1. gas-phase reaction SnMe(NMe2)3 → SnMe(NMe2)2 + NMe2: PBE0-D3(BJ) Sn-N distance to the leaving ligand in the reactant 2.029 Å, total Wiberg-Mayer bond order to the leaving ligand 0.77, relaxed force constant of the bond that breaks 253 N/m, Bader charge on the leaving ligand in the reactant -0.56 e, electronic dissociation energy to unrelaxed fragments 262 kJ/mol
2. the gas-phase reaction SnH3(NCO) → SnH3 + NCO: PBE0-D3(BJ) Sn-N distance to the leaving ligand in the reactant 2.025 Å, total Wiberg-Mayer bond order to the leaving ligand 0.72, relaxed force constant of the bond that breaks 255 N/m, Bader charge on the leaving ligand in the reactant -0.68 e, electronic dissociation energy to unrelaxed fragments 390 kJ/mol